Computed values

crystal  case  theory  remark  initial-state O 1s binding-energy shift (relative to its element's mean in the defect-free film) [eV]  initial-state O 1s binding-energy shift (relative to the same atom without the defect) [eV]
a-InGaZnO4 obtained at a quenching rate of 270 K ps⁻¹  O atom (bonded to 1 In, 1 Ga and 2 Zn; 2.87 Å from the defect) at an O vacancy holding one H (charge -1; as H on metal; the missing O was bonded to 1 In, 1 Ga and 2 Zn; nearest metals Ga at 1.9 Å, Zn at 2.1 Å, In at 2.3 Å, Ga at 2.4 Å and Zn at 2.5 Å)  r²SCAN  not checked against measurements; a learned potential made the glass; metals trap two of the electrons, and in HSE06 such forms are almost never as stable as charge +1; without the cell's charged background, about 0.2 eV higher per unit of positive charge; with the core hole its sign may differ  0.32  0.01
a-Ga2O3  O atom (bonded to 3 Ga; 3.87 Å from the defect) at interstitial H (charge +1; as a hydroxyl; nearest metals Ga at 2.4 Å, Ga at 2.5 Å, Ga at 2.6 Å, Ga at 2.7 Å and Ga at 3.2 Å)  r²SCAN  not checked against measurements; a learned potential made the glass; without the cell's charged background, about 0.2 eV higher per unit of positive charge; with the core hole its sign may differ  0.11  0.09
amorphous Ga-Zn oxide (Ga:Zn = 1:5)  O atom (bonded to 4 Zn; 2.98 Å from the defect) at an O vacancy (charge +2; the missing O was bonded to 4 Zn; nearest metals Zn at 2.1 Å, Zn at 2.3 Å, Zn at 2.3 Å, Zn at 2.4 Å and Zn at 2.9 Å)  r²SCAN  not checked against measurements; a learned potential made the glass; without the cell's charged background, about 0.2 eV higher per unit of positive charge; with the core hole its sign may differ  0.21  0.25
a-InGaZnO (In:Ga:Zn = 1:3:2)  O atom (bonded to 2 Ga and 2 Zn; 3.48 Å from the defect) at interstitial H (charge +1; as a hydroxyl; nearest metals Ga at 2.4 Å, Zn at 2.6 Å, In at 2.6 Å, Ga at 2.7 Å and Zn at 2.9 Å)  r²SCAN  not checked against measurements; a learned potential made the glass; without the cell's charged background, about 0.2 eV higher per unit of positive charge; with the core hole its sign may differ  0.60  0.01